First-principles data

| compound | symmetry | method | result |
|---|---|---|---|
| Ba4TeSeS2 | P2/m | r2SCAN+rVV10 | elastic constant (C11) 69.6 GPa; elastic constant (C12) 22.5 GPa; elastic constant (C13) 30.1 GPa; elastic constant (C22) 70.0 GPa; elastic constant (C23) 30.1 GPa; elastic constant (C33) 61.7 GPa |
| LaMnN2 | P1 | DFT-r2SCAN | elastic constant (C45) 2.9 GPa; elastic constant (C46) 2.5 GPa; elastic constant (C56) 0.9 GPa |